DFT results

Crystal & Symmetry & Theory & Shear modulus [GPa] & Young's modulus E [GPa] & Poisson coefficient & Crystal density [g cm⁻³] & Bulk modulus (K) [GPa] & A$_U$ & measured \\
\hline
Ti4Ga5Al & P4/m & r²SCAN & 81.9 & 200 & 0.22 & 6.04 & 119 & 0.29 & - \\
monoclinic CuRh(SO$_4$)$_2$ & C2/m & r²SCAN & 26.2 & 69.2 & 0.32 & 4.31 & 51.2 & 4.3 & - \\
monoclinic Rh$_5$CuIn$_6$ & P2/m & r²SCAN & 50.8 & 137 & 0.35 & 10.6 & 156 & 1.5 & - \\
cubic CaScMg$_4$ & F-43m & r²SCAN & 25.6 & 63.2 & 0.23 & 1.97 & 39.4 & 0.44 & - \\
monoclinic Pt$_3$CrTe$_8$ & C2/m & r2SCAN+rVV10 & 28.3 & 70.7 & 0.25 & 8.99 & 38.3 & 2.6 & - \\
orthorhombic NiIrO$_4$ & Cmmm & r2SCAN+U & 86.9 & 226 & 0.30 & 8.41 & 186 & 2.2 & - \\
tetragonal ZrTi$_2$Al$_2$ & P4/mbm & r²SCAN & 73.1 & 179 & 0.22 & 4.44 & 106 & 0.25 & - \\
triclinic Cs(C$_2$HO$_4$)(C$_2$H$_2$O$_4$)·2H$_2$O & P-1 & r2SCAN+rVV10 & 9.7 & 25.4 & 0.31 & 2.52 & 19.3 & 2.3 & - \\
rhombohedral Zn$_2$FeV$_3$O$_8$ & R-3m & r2SCAN+U & 69.4 & 185 & 0.33 & 5.20 & 187 & 0.33 & - \\
monoclinic IrPd$_3$B$_2$ & C2/m & r²SCAN & 51.8 & 143 & 0.38 & 11.6 & 195 & 2.7 & - \\
orthorhombic Rb$_3$Al$_2$(PO$_4$)$_3$ & Cmc2$_1$ & r²SCAN & 21.3 & 53.3 & 0.25 & 3.02 & 30.9 & 1.3 & - \\
ScMgRhIr & F-43m & r²SCAN & 73.4 & 190 & 0.29 & 9.67 & 155 & 0.04 & - \\
triclinic Co$_3$Cr$_4$(PO$_4$)$_6$ & P-1 & r2SCAN+U & 73.0 & 187 & 0.28 & 3.96 & 143 & 0.48 & - \\
trigonal PtB & P-3m1 & r²SCAN & 68.0 & 184 & 0.36 & 14.7 & 210 & 0.86 & PtB (hexagonal, P63/mmc): density = 17.25 g/cm³ (theoretical density) \\
trigonal ZrTiInN & P-3m1 & r²SCAN & 93.8 & 231 & 0.23 & 6.97 & 143 & 0.03 & - \\
monoclinic Cd$_2$Mn$_3$O$_8$ & C2/m & r2SCAN+U & 57.1 & 153 & 0.34 & 5.86 & 156 & 1.3 & - \\